DFT results

According to r²SCAN, Fe5PtPdNi (Amm2) has a magnetic moment per atom of 2.00 μB/atom. According to r²SCAN, Mn3Se4 (P63/m) (remark: doubtful: it includes the strain energy of another functional's geometry) has a heat of formation of -0.55 eV per atom. At the TASK level, Rb2Ag2ZrSe4 (C222) shows a computed lowest direct band-gap energy E_dir of 3.052 eV. According to MS1, ZrNbMo2Cr4C4 (I4mm) (P = 7.5 GPa) has a computed electronic band gap of 0.00 eV. According to r²SCAN, ordered In0.5Ga0.5P (P3m1) (under biaxial strain of -4.5% in the (0001) plane) has a cell parameter a of 3.820 angstrom, a c-axis length of 20.28 angstrom, a ρ_calc of 4.792 g cm⁻³, a mean nearest-neighbour distance of 2.381 angstrom, a shortest bond length from Ga to its first coordination sphere of 2.341 angstrom and a d_max from Ga to its first coordination shell of 2.361 angstrom. At the r²SCAN level, Ba2BiI (R-3m) shows a hole conductivity effective mass (directional harmonic mean) of 0.620 mₑ, a G_VRH of 12.08 GPa, a Young's modulus (Voigt–Reuss–Hill average) of 30.34 GPa, a C11 of 40.18 GPa and a C12 of 12.71 GPa. According to r²SCAN, Mg4CuGa (I422) (under biaxial strain of +0.8% in the (110) plane) has a strain component in the direction normal to (110) of -0.517 %. According to r²SCAN+SOC, Ba8Cu3Au3Zn2 (P1) (remark: doubtful: it includes the strain energy of another functional's geometry) has a heat of formation of -0.33 eV per atom. According to HLE17, W2NbS2Se2Te2 (P3m1) has a density of states N(E) averaged over approximately EF ± 0.2 eV of 0.550 states/eV per atom. At the MACE-MPA-0 (machine-learned potential) level, rutile HfO2 shows a bulk elastic modulus of 211 GPa. Experimentally, HfO2 (PbCl2 type, Pnma) has a bulk modulus of 340 GPa. According to HSE, MnNiGa (P63/mmc) (remark: doubtful: it includes the strain energy of another functional's geometry) has a heat of formation of -0.32 eV per atom. At the evGW0@r²SCAN level, B2 CsBr (under biaxial strain of -2.4% in the (110) plane) shows a computed lowest direct band-gap energy E_dir of 7.338 eV. In experiments on unstrained CsBr (Pm-3m), the band gap is 7.18 eV. At the PET-OMat-S (machine-learned potential) level, La2N (P63mc) shows a V/N of 26.5 Å3/atom. According to r²SCAN, RbCuCaS2 (Cmme) has a heat of formation of -1.37 eV per atom. According to GGA-PBEsol, NbAsO5 (P4/nmm) has a C33 of 125.7 GPa, a C44 of 43.44 GPa, a VRH Poisson's ratio of 0.283, a polycrystalline P-wave velocity of 6.247 km s⁻¹, a polycrystalline transverse sound velocity of 3.437 km s⁻¹ and a θD from the mean sound velocity of 485.3 K. According to rMS-RPBEl, NbIr2Al3 (P4/mmm) (on the lattice of NbNi2Al3) has a density of states N(E) averaged over approximately EF ± 0.2 eV of 0.212 states/eV per atom. According to r²SCAN, TiFe4Ir (F-43m) (two-up, two-down spin sequence) (remark: doubtful) has an energy difference E − E(ferromagnetic start) of 372.3 meV per Fe atom. At the HSE level, Pt2Ge3 (P63/mmc) shows a density of states N(E) averaged over approximately EF ± 0.2 eV of 0.282 states/eV per atom. At the SOGGA11 level, V11Mo (Immm) shows a density of states N(E) averaged over approximately EF ± 0.4 eV of 1.672 states/eV per atom. According to BEEF-vdW, stannite Cu2CdSnSe4 (I-42m) (-3% uniaxial strain along [100]) has a strain-induced change in total energy of 2.235 meV per atom and a longitudinal stress in uniaxial tension (+) or compression (−) of -0.880 GPa. At the MACE-MPA-0+D3(BJ) (machine-learned potential) level, AuGaOS (P21/c) shows a heat of formation of -0.94 eV per atom. According to MACE-MPA-0 (machine-learned potential), WCr2PtP (P4/mmm) has a heat of formation of 0.44 eV per atom. At the SevenNet-l3i5 (machine-learned potential) level, Sn2Pb2GeSTe4 (Imm2) (+1% (001) biaxial strain, out-of-plane dimension fixed) shows a strain-induced change in total energy of 1.881 meV per atom and an average in-plane stress (tensile positive) of 0.907 GPa. According to r²SCAN, LaPdSi2 (Cmcm) (under biaxial strain of +2.25% in the (001) plane) has a cell parameter a of 4.448 angstrom, a lattice constant b of 17.47 angstrom, a c-axis length of 4.159 angstrom, a ρ_calc of 6.196 g cm⁻³, a mean nearest-neighbour distance of 2.643 angstrom and a shortest bond length from Si to its first coordination sphere of 2.436 angstrom. According to HSE, 8H-SiC (under +1.8% shear between [11-20] and [1-100]) has a computed lowest direct band-gap energy E_dir of 3.832 eV, a median photon energy of the optical transitions of 8.888 eV, a strain-induced change in total energy of 2.130 meV per atom and a shear stress component of 3.693 GPa. Measurements on unstrained SiC (cubic, F-43m) find a smallest direct gap of 6.0 eV (300 K). According to r²SCAN+D3(BJ), ordered Ga0.5Al0.5Se (P-6m2) has a hole conductivity effective mass (directional harmonic mean) of 0.401 mₑ, a G_VRH of 19.56 GPa, a Young's modulus (Voigt–Reuss–Hill average) of 48.55 GPa, a C11 of 103.4 GPa and a C12 of 27.63 GPa. At the HSE level, Ir4AgCu (Amm2) shows a computed electronic band gap of 0.00 eV. At the HISS level, Ni2PtAl3 (Cmmm) (at the lattice parameters of Ru2PtAl3) shows a computed electronic band gap of 0.00 eV. According to GGA-PBEsol, L12 MnPt3 (parallel spin alignment) has a computed electronic band gap of 0.00 eV. According to MGGAC, V3SnO8 (P2) has a magnetic moment per atom of 0.25 μB/atom. According to GGA-PBEsol, CuVO3 (Im-3) (-0.8% biaxial strain in the (111) plane) has a density of states N(E) averaged over approximately EF ± 0.4 eV of 0.542 states/eV per atom, a strain-induced change in total energy of 1.496 meV per atom and an average in-plane stress (tensile positive) of -2.799 GPa. According to HSEsol, Li3BiTe4 (I4/mmm) has a computed electronic band gap of 0.00 eV.